Ti3C2 (space group #12) by r²SCAN => spectral reflectance R(λ) at 450 nm 41 %, spectral reflectance R(λ) at 550 nm 43 %, spectral reflectance R(λ) at 633 nm 46 %, spectral reflectance R(λ) at 650 nm 47 %
Ag5AsO6 (space group #12) by r²SCAN => spectral reflectance R(λ) at 450 nm 16 %, spectral reflectance R(λ) at 550 nm 16 %, spectral reflectance R(λ) at 633 nm 18 %, spectral reflectance R(λ) at 650 nm 20 %
La7Sn3C2 (space group Cmmm) by r²SCAN => spectral reflectance R(λ) at 450 nm 46 %, spectral reflectance R(λ) at 550 nm 47 %, spectral reflectance R(λ) at 633 nm 49 %, spectral reflectance R(λ) at 650 nm 49 %
Y6CuAg5 (space group #71) by r²SCAN => spectral reflectance R(λ) at 450 nm 35 %, spectral reflectance R(λ) at 550 nm 39 %, spectral reflectance R(λ) at 633 nm 50 %, spectral reflectance R(λ) at 650 nm 54 %
YScNi4 (space group F-43m) by r²SCAN => spectral reflectance R(λ) at 450 nm 58 %, spectral reflectance R(λ) at 550 nm 62 %, spectral reflectance R(λ) at 633 nm 71 %, spectral reflectance R(λ) at 650 nm 71 %
Zr2Ni2Cu2GaAl (space group #115) by r²SCAN => spectral reflectance R(λ) at 450 nm 46 %, spectral reflectance R(λ) at 550 nm 40 %, spectral reflectance R(λ) at 633 nm 46 %, spectral reflectance R(λ) at 650 nm 47 %
Sr2Pt3AuGe4 (space group #115) by r²SCAN => spectral reflectance R(λ) at 450 nm 52 %, spectral reflectance R(λ) at 550 nm 57 %, spectral reflectance R(λ) at 633 nm 64 %, spectral reflectance R(λ) at 650 nm 65 %
Ag3GeS4 (space group #121) by r²SCAN => spectral reflectance R(λ) at 450 nm 19 %, spectral reflectance R(λ) at 550 nm 15 %, spectral reflectance R(λ) at 633 nm 11 %, spectral reflectance R(λ) at 650 nm 10 %